formula & symmetry & method & result \\
\hline
orthorhombic BaSrAuGe$_2$Si & Fmmm & r2SCAN & 5d-projected local density of states at the Fermi level per eV per barium atom 0.26; 4d-projected local density of states at the Fermi level per eV per strontium atom 0.13; 5d-projected local density of states at the Fermi level per eV per gold atom 0.020; 4s-projected local density of states at the Fermi level per eV per germanium atom 0.003; 4p-projected local density of states at the Fermi level per eV per germanium atom 0.13; 3p-projected local density of states at the Fermi level per eV per silicon atom 0.14 \\
cubic Li$_4$(BH$_4$)(NH$_2$)$_3$ & I2$_1$3 & r2SCAN & bulk/shear modulus ratio 1.93; longitudinal wave velocity 6.19 km s⁻¹; shear-wave speed c$_s$ 3.43 km s⁻¹; average sound velocity 3.82 km s⁻¹; Debye temp. 569 K; minimal lattice thermal conductivity (k$_{min}$) 1.8 W/(m·K) \\
orthorhombic PuOsB$_4$ & Cmmm & r2SCAN & 6d-projected local density of states at the Fermi level per eV per plutonium atom 0.094; 5f-projected local density of states at the Fermi level per eV per plutonium atom 1.39; 5d-projected local density of states at the Fermi level per eV per osmium atom 0.24; 2p-projected local density of states at the Fermi level per eV per boron atom 0.052 \\
orthorhombic RhInGa & Pnma & r2SCAN & imaginary dielectric function ε$_2$ (interband only) at 3 eV 14; imaginary dielectric function ε$_2$ (interband only) at 5 eV 11 \\